Computed values

## MnNiRh$_{2}$ (P4/mmm, #123)
r²SCAN results
elastic constant C$_{11}$: 310 GPa
elastic constant C$_{12}$: 143 GPa
elastic constant C$_{13}$: 179 GPa
elastic constant C$_{33}$: 263 GPa
elastic constant C$_{44}$: 146 GPa
elastic constant C$_{66}$: 122 GPa